Ba-Mg-Zn compound BaMg$_6$Zn$_4$ (P$\bar{6}$m2, no. 187)
functional: DFT (PBEsol)
density of electronic states g(E) within roughly 0.4 eV on either side of the Fermi level: 0.411 states/eV per atom

InSb (P3m1)
functional: DFT (PBEsol)
a-axis lattice constant: 4.600 angstrom
unit-cell parameter c: 7.575 angstrom

NaYTl2Cl6 (R-3)
functional: rVV10
calculated minimum direct band gap: 4.022 eV

Ti8GaC4 (I4/m), Zr substituting for Ti (site 2 of 2), 6.25% Zr
functional: MS0
density of electronic states g(E) within roughly 0.4 eV on either side of the Fermi level: 0.551 states/eV per atom

Hf$_3$AlN (hafnium aluminum nitride) (Cmcm, no. 63), Mg replacing Hf ($\mathrm{Mg_{Hf}}$) (15-fold site), substitution level 1/18
functional: DFT (r2SCAN)
a-axis lattice constant: 3.307 angstrom
b: 11.37 angstrom
unit-cell parameter c: 8.834 angstrom
mean dopant-site bond length (CN = 2): 2.296 angstrom
ΔV$_{atom}$/V$_{atom}$: -0.038 %

BaIrNiAs$_2$ (barium iridium nickel arsenide) (I$\bar{4}$m2, no. 119)
functional: DFT (PBEsol)
density of electronic states g(E) within roughly 0.2 eV on either side of the Fermi level: 0.902 states/eV per atom

Ge$_3$C (Imm2, no. 44), (010) slab, 11.8 Å thick film
functional: PET-OMat-S (machine-learned potential)
surface energy σ: 0.0 J m⁻²

HfTiAsP (P$\bar{3}$m1, no. 164), (11$\bar{2}$0) slab, 7.2 Å thick film
functional: rev-vdW-DF2
density of electronic states g(E) within roughly 0.2 eV on either side of the Fermi level: 0.718 states/eV per atom

Mg$_4$SnGe$_3$N$_8$ (P1, no. 1)
functional: DFT (r2SCAN)
orientationally averaged effective hole mass (harmonic average): 0.620 m_0
formation energy referenced to the Pna21 phases of MgGeN$_2$ and MgSnN$_2$: 11.16 meV/atom

Cd$_7$STe$_6$ (R3m, no. 160), neutral missing Te atom ($\mathrm{v_{Te}}$) (site 6 of 6), 42-atom host supercell, chemical potentials taken from the elemental phases
functional: hybrid DFT (HSE06)
formation energy E$_f$: 2.8 eV

Mn-Co-Cu-Ni compound MnCoCuNi (Pmmm, no. 47)
functional: TM
cell volume per atom: 11 Å³ per atom

Pt$_2$B (platinum boride) (P6$_3$/mmc, no. 194)
functional: MS0
density of electronic states g(E) within roughly 0.4 eV on either side of the Fermi level: 0.485 states/eV per atom

Mg2Cd2Se3Te (C2), Cu substituting for Cd, 12.5% Cu
functional: hybrid DFT (HSE06)
calculated widest band gap in the vicinity of the Fermi level: 1.356 eV
calculated gap between the highest occupied and lowest unoccupied levels: 0.801 eV
total spin moment m$_s$ of the cell: 1 μB
maximum site-projected spin moment: 0.390 μB

Ba2SrPd (Immm), (010) surface, 12.1 Å film
functional: DFT (PBEsol)
calculated band gap: 0.0 eV

LiSnBr$_3$ (lithium tin bromide), neutral missing Sn atom ($\mathrm{v_{Sn}}$) in a sheet, supercell of 20 atoms
functional: DFT (PBEsol)
remark: doubtful
electron affinity χ: 5.3 eV

Zr-Sn compound Zr$_2$Sn (I4/mmm, no. 139), (100) slab, 9.3 Å thick film
functional: DFT (PBEsol)
density of electronic states g(E) within roughly 0.2 eV on either side of the Fermi level: 1.241 states/eV per atom